Simulation summary

Task: estimate the r²SCAN+rVV10//rev-vdW-DF2 result for *CH$_3$CHCH$_3$ → *CH$_3$CCH$_3$ + *H on the N/Ti-terminated TiN(100) facet (remark: the same calculation in rev-vdW-DF2 missed its lab check).
Answer: reaction barrier measured from the adsorbed reactant 1.87 eV

Task: estimate the DFT-LDA result for TiO$_2$:Al (rutile, 2 Al_Ti + 1 V_O in 8 f.u.) (most stable configuration found, (110)-oriented film at 50% of the strain needed to lattice-match RuO$_2$, Cm symmetry, axes of the ideal rutile cell (a ≤ b)) (remark: the same calculation in r2SCAN+rVV10 missed its lab check; r2SCAN+rVV10 missed a lab check of how strain shifts anatase's soft mode; undoped rutile TiO2 comes out much too soft).
Answer: a-axis soft-mode frequency 267 cm^-1, b-axis soft-mode frequency 267 cm^-1, soft-mode frequency along the c axis 121 cm^-1, Δε$_{soft}$/ε$_{ion}$ along a 0.17, relative contribution of the soft mode to the lattice dielectric constant along b 0.17 and proportion of the ionic dielectric response along c arising from the soft phonon 0.57

Q: What does r²SCAN-D4//ωB97X-D3(BJ) give for the gas-phase dissociative electron attachment e⁻ + GeHMeCl → GeMeCl + H⁻ (remark: not checked against measurements)?
A: The E$_{th}$ (thermochemical, 0 K) is 1.28 eV.

Task: estimate the HSE06 hybrid DFT result for N on O's site next to P on Si's site in alpha-quartz SiO2 (space group P3221) (charge +1, spin 1/2, about C1 symmetry, nucleus: Si with 3 O at 1.60 Å and 1 N at 1.75 Å, 1.75 Å from the atom with the most spin) (remark: the isotropic part lacks core polarization).
Answer: ²⁹Si isotropic hyperfine coupling constant 32.8 MHz and anisotropic ²⁹Si hyperfine constant b (A∥ = a + 2b) -0.16 MHz

Task: estimate the r²SCAN-D4//ωB97X-D3(BJ) result for gaseous SiH3(CH2tBu) (name: (neopentyl)silane) (remark: not checked against measurements).
Answer: ionization energy without geometry relaxation 9.99 eV and adiabatic ionization energy 9.14 eV

Q: What does r²SCAN+rVV10 give for MoO2Cl2 adsorbed on a full inhibitor layer of acetylacetone (enol) (bound by Hacac → C5H7O2* + ½ H2; 2.7 per nm²) on bare Co(0001) (1.47 nm² cell) (remark: the adsorbed precursor is ionized, so this holds only at about one per cell)?
A: The minimum Mo(molecule)–H(inhibitor) distance is 3.10 angstrom, the Δz of the precursor's Mo from the undisturbed layer's top heavy atom, positive above it is 2.6 angstrom and the net charge of the adsorbed molecule by Bader charge analysis is -0.46 e.

Q: What does r2SCAN meta-GGA give for an added Si atom in a-W$_4$N (largest-void insertion with ionic relaxation, mean of the per-site values) (remark: this method missed its lab check; a learned potential made the glass; some hops don't start from their lowest state; other atoms move most in some hops; single hops understate the barrier to diffusion)?
A: The lowest barrier for a single hop is 1.55 eV and the transition-state solution energy for the easiest hop, relative to bulk silicon is 1.95 eV.

Q: What does ωB97M-V/SMD//B3LYP-D4 give for cleavage of the Si–O bond in Si(CH$_3$)$_3$-OSiH$_3$, a molecular model of low-k organosilicate glass, by aqueous H$_3$PO$_4$ + H$_3$O⁺ (microsolvated by 3 additional H2O, c(preassociated etchant) = 1 mol/L, direct path without an adduct) (remark: this method missed its lab check)?
A: The contribution of the gas-phase electronic energy to Δ‡G at T = 25 °C is 8.7 kJ/mol, the implicit solvation contribution to the free energy barrier at 25 °C is 18.5 kJ/mol, the zero-point vibrational energy (ZPVE) contribution to the Gibbs energy of activation at 25 °C is 3.3 kJ/mol, the thermal enthalpy contribution to ΔG‡ at 25 °C is 1.1 kJ/mol and the −TΔS‡ at 25 °C is 52.6 kJ/mol.